First-principles data

| Formula | System | Method | Remark | Result |
|---|---|---|---|---|
| MoHOCl3* + H* → MoOCl3* + H2* on Mo(110) | - | rev-vdW-DF2 | this method puts whole depositions too far uphill | reaction energy relative to isolated adsorbed species, without coadsorbate interactions 0.46 eV |
| reaction Ru(CH2CHCHCH2)(PhEt)* → Ru(PhEt)* + CH2CHCHCH2* on Ru(0001) | PhEt: ethylbenzene | rev-vdW-DF2 | this method puts whole depositions too far uphill | reaction energy relative to isolated adsorbed species, without coadsorbate interactions -0.82 eV |
| amorphous SiO2 with 4.1 OH per nm² | reaction [CH3O3S]* + Ru(EtCp)2 → EtCp* + [CH3O3S]Ru(EtCp) (Ru(EtCp)2 = bis(ethylcyclopentadienyl)ruthenium) at a full inhibitor layer of methanesulfonic acid (bound by MeSO3H + OH* → CH3SO3* + H2O; 3.4 per nm²), less one molecule per cell,, 1.45 nm² cell | rev-vdW-DF2//r²SCAN+rVV10 | not checked against measurements; one patch of a glass that a learned potential made; the slab has a lower form | reaction energy to the adsorbed products, relative to the separated reactants 2.18 eV; overall energy change of reaction from isolated reactants to isolated products 2.69 eV |
| the reaction Ir(acac)3* → Ir(CH3C(O)CC(CH3)O)(acac)2* + H* on Ir(111) precovered with 15.5 Si per nm² | 1.61 nm² cell, acac: acetylacetonate | rev-vdW-DF2 | this method puts whole depositions too far uphill; an adsorbed state may be short-lived | reaction energy relative to isolated adsorbed species, without coadsorbate interactions -1.67 eV |
| SiFI3* → SiFI2* + I* on the Si-terminated C54-TiSi2(111) surface | - | optB88-vdW//rev-vdW-DF2 | not checked against measurements | reaction energy relative to isolated adsorbed species, without coadsorbate interactions -1.11 eV |
| amorphous HfO2 with 6.7 OH per 100 Å² of surface | reaction O-H* + IMe → O* and (IMe·H)* (IMe = 1,3-dimethylimidazol-2-ylidene), 1.19 nm² cell | rev-vdW-DF2//r²SCAN+rVV10 | not checked against measurements; one patch of a glass that a learned potential made | ΔE_rxn (separated reactants → adsorbed products, surface annealed) -1.41 eV |
| surface step Al(Me-amd)(C2H5)2* → Al(C2H5)2* + Me-amd* on the Al/Rh-terminated RhAl(110) surface | Me-amd: N,N'-dimethylacetamidinate | optB88-vdW//rev-vdW-DF2 | this method puts whole depositions too far uphill | reaction energy relative to isolated adsorbed species, without coadsorbate interactions 0.20 eV |
| reaction Ni(dmap)* → Ni(CH3N(CH3)CH2C(CH3)O)* + H* on Ni/Si-terminated NiSi(111) | dmap: 1-dimethylamino-2-propoxide | RPBE//rev-vdW-DF2 | this method puts whole depositions too far uphill | reaction energy relative to isolated adsorbed species, without coadsorbate interactions 0.54 eV |
| reaction TaHCp2* → TaH(Cp)* + (Cp)* on Si-terminated TaSi2(10-12) | - | RPBE//rev-vdW-DF2 | this method puts whole depositions too far uphill | reaction energy relative to isolated adsorbed species, without coadsorbate interactions -1.00 eV |
| amorphous Si3N4 with 4.3 NH2 and 4.3 NH per nm² | reaction [C2H3O2]* + Hf(NMe2)4 → NMe2* + [C2H3O2]Hf(NMe2)3 (Hf(NMe2)4 = tetrakis(dimethylamido)hafnium) at a full inhibitor layer of acetic acid (bound by AcOH + NH2* → C2H3O2* + NH3; 4.3 per nm²), less one molecule per cell,, 1.16 nm² cell | optB88-vdW//r²SCAN+rVV10 | not checked against measurements; its edge-sharing tetrahedra may be unusually reactive; one patch of a glass that a learned potential made; the slab has a lower form | reaction energy to the adsorbed products, relative to the separated reactants -1.91 eV |
| α-phase Al2O3(0001) surface after hydroxylation, with an areal density of bridging OH of 15.3 nm⁻² | reaction O-H* + ZrCl4 → O-ZrCl3* + HCl (first ligand exchange), 1.37 nm² cell | RPBE//r²SCAN+rVV10 | not checked against measurements; other bonds change too | reaction energy after desorption of the gaseous product, relative to the separated reactants -0.41 eV; product-complex energy relative to the separated reactants (products adsorbed, not yet desorbed) -0.54 eV; E_des of the gaseous product 0.13 eV |
| the reaction Rh(CH2CHCH2)2* + H* → Rh(CH2CHCH2)* + CH3CHCH2* on Rh(111) | - | rev-vdW-DF2 | this method puts whole depositions too far uphill | reaction energy relative to isolated adsorbed species, without coadsorbate interactions 0.20 eV |
| Br-covered Si(111) | reaction H2(g) + Br* → H* + HBr(g) (exchange with a surface group; the two bonds swap partners) at a surface Si atom, 1.15 nm² cell | RPBE//r²SCAN+rVV10 | not checked against measurements | reaction energy after desorption of the gaseous product, relative to the separated reactants 0.24 eV; product-complex energy relative to the separated reactants (products adsorbed, not yet desorbed) 0.31 eV; E_des of the gaseous product -0.07 eV |